{"compound": "chalcopyrite CuGaTe2", "space_group": "I-42d", "system": "Sb substituting for Cu, 1 in 8", "method": "HSE06", "remark": "doubtful", "substitution energy E_sub [eV]": 3.96}